Computed values

r2SCAN+U gives Sr5Fe2MoO12 in R3 (remark: the magnetic order is undecided) a maximum magnetic moment on an individual atom of 3.88 μB, a magnetic polarization J of 0.35 T and an energy of the lowest non-ferromagnetic order relative to the ferromagnetic state of 0.0 meV per magnetic atom.
HSEsol gives orthorhombic Rb<sub>2</sub>AgCl<sub>3</sub> in No. 62 a calculated E<sub>gap</sub> of 4.36 eV.